DFT results

r2SCAN ΔSCF on r2SCAN+rVV10 geometries run on bare Cu(111), Ga atom (bonded to Cl, and to 3 Cu of the surface) of intact adsorbed GaCl, coverage 1.14 per nm² (remark: its lab check passed, but had no case like this; its calibration, in a metal, may not carry over) finished: core-level Ga 2p3/2 binding energy (from the Fermi level, calibrated to one measured line) = 1116.87 eV
rev-vdW-DF2//r2SCAN+rVV10 run on hydroxylated m-ZrO2(-111) with 4.5 bridging OH/nm², H2O adsorbed on a full inhibitor layer of acetylacetone (enol) (bound by Hacac + OH* → C5H7O2* + H2O; 3.0 per nm²), 1.33 nm² supercell (remark: r2SCAN+rVV10 missed its lab check on layers' densities and losses) finished: molecular adsorption energy (negative if bound) = -0.73 eV
transition-state theory on r2SCAN+rVV10 run on Ge(100)-(2×1), with one H on each dimer atom, reaction Ge-H* + SiMe3(NMe2) → Ge-SiMe3* + HNMe2 (SiMe3(NMe2) = (dimethylamino)trimethylsilane), 1.28 nm² cell, gas at 10 Pa (remark: this method missed its lab check on sticking probabilities) finished: log10 of the net rate per site in s⁻¹, ignoring competing reactions (150 °C) = -9.0, log10 of the net rate per site in s⁻¹, ignoring competing reactions (250 °C) = -7.6, log10 of the net rate per site in s⁻¹, ignoring competing reactions (350 °C) = -6.7, log10 of the net rate per site in s⁻¹, ignoring competing reactions (450 °C) = -6.0
scalar-relativistic CCSD(T) run on isolated neutral Sr–Zr diatomic system, state: lowest found, energy reference: free atoms (remark: not checked against measurements) finished: interaction energy (1.8 Å apart) = 9.262 eV, interaction energy (2 Å apart) = 4.227 eV, interaction energy (2.2 Å apart) = 1.985 eV
r2SCAN+rVV10 run on Al,Ta co-doped antipolar orthorhombic Pbca ZrO2 with 3.12% Al and 3.12% Ta on the cation sites, fully relaxed Zr30AlTaO64 supercell, one special quasi-random structure finished: mean Bader charge of Al = 2.60 e, mean Bader charge of Zr = 2.69 e, mean Bader charge of Ta = 3.04 e, mean Bader charge of O = -1.35 e
r2SCAN ΔSCF on r2SCAN+rVV10 geometries run on Mo(110)-(2×1)-O (θ = 1/2, 3-fold hollow sites), C atom (in C2H6N; bonded to 3 H and N; one of 2 alike) of reacted HfCp(NMe2)3 (split into C9H17HfN2 (on Mo and O) and C2H6N (on Mo)), coverage 0.89 × 10¹⁴ cm⁻² (remark: its lab check passed, but had no case like this; other products may be lower) finished: core-level C 1s binding energy (from the Fermi level, calibrated to one measured line) = 285.24 eV
LAK + Landauer transport run on Cu(111)–Ir(111) junction of two fcc metals, stacking from bottom to top, 13:12 coincidence cell, strain ≤ 1.7%, close-packed rows rotated by 16° from one crystal to the next (remark: the same calculation in r2SCAN missed its lab check; an idealized interface) finished: specific resistance = 0.503 fΩ m², mean electron reflection probability (incident from the lower Cu) = 25.8 %, mean electron reflection probability (incident from the upper Ir) = 57.1 %, Landauer conductance per area = 0.8241 ×10¹⁵ S/m²
rev-vdW-DF2 run on Ti_3 cluster adsorbed on a freestanding MoS2 monolayer with a top-side S vacancy concentration of 1/16, most stable cluster geometry obtained, surface reaction not included (remark: the same calculation in r2SCAN+rVV10 missed its lab check; each separated part has a vacancy of its own; the flat form isn't level) finished: binding energy per atom against isolated adatoms (positive if bound) = -1.32 eV